| Formula | Symmetry | Functional | Remark | Energy of mixing from RaAlSiH and BaAlSiH in the P3m1 structure [meV/atom] |
|---|---|---|---|---|
| BaRa2Al3Si3H3 | R3 | SCAN | doubtful: it includes the strain energy of another functional's geometry | 1.928 |